RPBE//rev-vdW-DF2 predicts that the reaction Rh(acac)(cod)* + O* → Rh(cyclo[CCH2CH2CHCHCH2CH2CH])(acac)* + OH* on Rh(211) precovered with 7.9 O per nm² (1.78 nm² cell, acac: acetylacetonate, cod: 1,5-cyclooctadiene) (remark: the barrier may be too high, as the path starts above the reactants' lowest state; the layer rearranges into a higher form than its reference, and a lower one may exist; the clean surface was searched harder than the layer; it binds differently on the clean surface; the clean surface's cell may differ in width) has a change in apparent activation energy relative to the clean surface, both measured from the gas phase of 3.81 eV.